formula, case, theory, remark, result
bare α-Al2O3(0001) slab, "ordered monolayer of the alcohol C10H5F17O (R-OH → RO* + H*, R = 1H,1H,2H,2H-perfluorodecyl, H* on a surface anion), 2.04 molecules per nm², 2 per cell", rev-vdW-DF2, "this kind of calculation missed its lab check; such changes were mostly too negative; a surface atom has sunk, which raises the work function, and another form may be as low", "change in work function on coating (the step in the vacuum level, with no band bending) 0.21 eV"
pristine (111) facet of Cu, "ordered monolayer of the thiol C6HF5S (R-SH → RS* + ½ H2, R = pentafluorophenyl), 2.6 molecules per nm², 1 per cell", optB88-vdW on rev-vdW-DF2 geometries, this kind of calculation missed its lab check; without the metal adatoms that real thiolates bind; such changes were mostly too negative; noisy by about 0.05 eV, change in work function on coating 0.18 eV
bare m-HfO2(001) surface, "ordered monolayer of the amine C6H7N (R-NH2 → RNH2*, R = phenyl), 3.79 molecules per nm², 2 per cell", BEEF-vdW on rev-vdW-DF2 geometries, this kind of calculation missed its lab check; such changes were mostly too negative, "change in work function on coating (the step in the vacuum level, with no band bending) -1.79 eV"